| Compound | Symmetry | Case | Theory | Remark | Result | expt. |
|---|---|---|---|---|---|---|
| Fe2MnNi | P2/m | - | MACE-MPA-0 (machine-learned potential) | not the ground state | lowest Γ-point phonon frequency excluding acoustic modes (imaginary reported as negative) 117.2 cm^-1 | - |
| Mo6Co6B | Fd-3m | - | PBE | - | volume 12.4 A^3/atom | - |
| HfZrTi2O8 | C222 | +4.5% biaxial strain in the (001) plane | PBE | doubtful | average electron effective mass 0.95 m_e | - |
| Cd2Hg2SeTe3 | Pm | - | WC | doubtful: it includes the strain energy of another functional's geometry | E_f -0.28 eV/atom | - |
| TaAs2 (tantalum diarsenide) | I4/mmm | - | PBEsol | - | E_f -0.31 eV/atom | - |
| Ca2SrP2O8 | R-3m | uniaxial [0001] strain of +3.6%, laterally clamped | vdW-DF-cx | - | average electron effective mass 1.67 m_e | - |
| In8Se5S3 | Cm | - | r2SCAN+D3(BJ) | - | hole effective mass (harmonic mean over directions) 0.283 m_e | - |
| rock-salt GeS | Fm-3m | - | PBEsol | - | density ρ 4.573 g/cc; mean NN distance 2.669 Å; a-axis lattice constant 5.337 Å; avg. NN distance at the Ge site (6 neighbors) 2.669 Å | GeS (amorphous): density 3.31 g/cm³ (red-brown form, specific gravity) |
| Cu2ZnGeTe4 | I-42m | +1% biaxial strain in the (001) plane, other dimensions held | r2SCAN | - | mean NN distance 2.597 Å; shortest bond length from Zn to its first coordination sphere 2.688 Å; maximum first-shell Zn–neighbour separation r_max 2.688 Å | - |
| CsBiF6 (caesium hexafluorobismuthate) | R-3 | - | PBE | without LO-TO splitting | ω_max(Γ) 511 cm^-1 | - |
| CaSnHf2O6 | Amm2 | - | r2SCAN | - | volume 13.5 A^3/atom | - |
| BaSrTi2O6 (BST 50/50) | Fm-3m | - | PBEsol | doubtful | hole effective mass (harmonic mean over directions) 1.100 m_e | - |